Computed values

Formula; System; Theory; Remark; Result
the reaction HF* + O* → OH* + F* on Mo(110) precovered with 6.2 O per nm²; 1.12 nm² cell; harmonic transition-state theory on RPBE//rev-vdW-DF2; -; "log10 of the forward rate constant in s⁻¹ at 200 °C, per site at unit coverages 12.8; log10 of the forward rate constant in s⁻¹ at 300 °C, per site at unit coverages 12.8; log10 of the forward rate constant in s⁻¹ at 400 °C, per site at unit coverages 12.9; log10 of the reverse rate coefficient in s⁻¹ per surface site at 300 °C, for unit coverages of the reacting species 8.3"
H atom transfer from adsorbed CH2NH2 to the Al-terminated Al3Ti(110) surface, leaving CHNH2*; -; harmonic transition-state theory on optB88-vdW//rev-vdW-DF2; the same calculation in rev-vdW-DF2 missed its lab check on barriers; "log10 of the rate constant of the forward reaction in s⁻¹ at 200 °C 3.3; log10 of the rate constant of the forward reaction in s⁻¹ at 300 °C 4.9; log10 of the rate constant of the forward reaction in s⁻¹ at 400 °C 6.1; log10 of the reverse rate coefficient in s⁻¹ per surface site at 300 °C, for unit coverages of the reacting species 10.2"
reaction RhCl* + H* → Rh* + HCl* on Si-terminated MnP-type RhSi(011) (axes b < a < c); -; harmonic transition-state theory on RPBE//rev-vdW-DF2; -; "log10 of the forward rate constant in s⁻¹ at 200 °C, per site at unit coverages 0.8; log10 of the forward rate constant in s⁻¹ at 300 °C, per site at unit coverages 3.1; log10 of the forward rate constant in s⁻¹ at 400 °C, per site at unit coverages 4.7; log10 of the reverse rate coefficient in s⁻¹ per surface site at 300 °C, for unit coverages of the reacting species 12.4"
reaction Co(acac)3* → Co(CH3C(O)CHC(CH2)O)(acac)2* + H* on Si-terminated CoSi2(111); acac: acetylacetonate; harmonic transition-state theory on rev-vdW-DF2; this method missed its lab check on barriers; "log10 of the rate constant of the forward reaction in s⁻¹ at 200 °C 4.4; log10 of the rate constant of the forward reaction in s⁻¹ at 300 °C 5.9; log10 of the rate constant of the forward reaction in s⁻¹ at 400 °C 7.0; log10 of the reverse rate coefficient in s⁻¹ per surface site at 300 °C, for unit coverages of the reacting species -3.5; log10 of the reaction probability per gas-surface collision at 300 °C -7.1"
the reaction Ti(NH3)F2* → Ti(NH2)F2* + H* on N/Ti-terminated TiN(100); -; harmonic transition-state theory on r2SCAN+rVV10//rev-vdW-DF2; "the same calculation in rev-vdW-DF2 missed its lab check on barriers; the barrier may be too low, as DFT didn't follow the whole path"; "log10 of the rate constant of the forward reaction in s⁻¹ at 200 °C 6.5; log10 of the rate constant of the forward reaction in s⁻¹ at 300 °C 7.5; log10 of the rate constant of the forward reaction in s⁻¹ at 400 °C 8.2; log10 of the reverse rate coefficient in s⁻¹ per surface site at 300 °C, for unit coverages of the reacting species 4.2"
*H2O + *I → *HI + *OH on the mixed Ni/Si-terminated NiSi(111) surface; -; harmonic transition-state theory on r2SCAN+rVV10//rev-vdW-DF2; the same calculation in rev-vdW-DF2 missed its lab check on barriers; "log10 of the forward rate constant in s⁻¹ at 200 °C, per site at unit coverages 5.9; log10 of the forward rate constant in s⁻¹ at 300 °C, per site at unit coverages 7.0; log10 of the forward rate constant in s⁻¹ at 400 °C, per site at unit coverages 7.8; log10 of the reverse rate coefficient in s⁻¹ per surface site at 300 °C, for unit coverages of the reacting species 10.6"
surface reaction CH3CHCHC_ads → CH2CHCHC_ads + H_ads on IrAl(110), Al/Ir termination; -; harmonic transition-state theory on r2SCAN+rVV10//rev-vdW-DF2; the same calculation in rev-vdW-DF2 missed its lab check on barriers; "log10 of the rate constant of the forward reaction in s⁻¹ at 200 °C 7.2; log10 of the rate constant of the forward reaction in s⁻¹ at 300 °C 8.3; log10 of the rate constant of the forward reaction in s⁻¹ at 400 °C 9.0; log10 of the reverse rate coefficient in s⁻¹ per surface site at 300 °C, for unit coverages of the reacting species 3.0"
reaction AlH(acac)* → Al(acac)* + H* on Ru(0001); acac: acetylacetonate; harmonic transition-state theory on RPBE//rev-vdW-DF2; -; "log10 of the rate constant of the forward reaction in s⁻¹ at 200 °C 1.9; log10 of the rate constant of the forward reaction in s⁻¹ at 300 °C 3.5; log10 of the rate constant of the forward reaction in s⁻¹ at 400 °C 4.7; log10 of the reverse rate coefficient in s⁻¹ per surface site at 300 °C, for unit coverages of the reacting species 13.1"